Q: What does HSE06 on r²SCAN geometries give for an O atom (bonded to 1 In, 1 Ga and 1 Zn at 1.81 to 2.09 Å) in amorphous InGaZnO4 (cooled at 3 K/ps) (defect-free, quenched sample 5) (remark: such values missed their lab check; a learned potential made the glass)?
A: The ¹⁷O quadrupole coupling C_Q (eQV_zz/h) is 5.23 MHz.